Calculated properties

When CaSn [Cmcm] is calculated with PBEsol + SOC, the transition temperature T_c calculated with μ* set to 0.10 is 0.49 K and the transition temperature T_c calculated with μ* set to 0.16 is 0.00 K.
We ran r2SCAN meta-GGA on the zirconium palladium gallium antimonide Zr2Pd2GaSb [I-42d, no. 122] and found that its 1D u_rms(Zr) at 298 K is 0.068 Å, its 1D u_rms(Pd) at 298 K is 0.072 Å, its 1D u_rms(Ga) at 298 K is 0.078 Å and its 1D u_rms(Sb) at 298 K is 0.069 Å.
When the rubidium chromium vanadium oxide RbCrV2O7 [P2/c, no. 13] (at 300 K) is calculated with r²SCAN+U, the phonon frequency below which 50% of the heat is carried is 62 cm^-1 and the phonon frequency below which 90% of the heat is carried is 304 cm^-1.
We ran r²SCAN+rVV10 on Ba3Te2Se [P-3m1] and found that its r.m.s. amplitude of thermal vibration of Ba along the c-axis at T = 298 K is 0.109 Å, its rms displacement of Ba perpendicular to c at 298 K is 0.107 Å, its r.m.s. amplitude of thermal vibration of Te along the c-axis at T = 298 K is 0.109 Å, its rms displacement of Te perpendicular to c at 298 K is 0.109 Å, its r.m.s. amplitude of thermal vibration of Se along the c-axis at T = 298 K is 0.113 Å and its rms displacement of Se perpendicular to c at 298 K is 0.109 Å.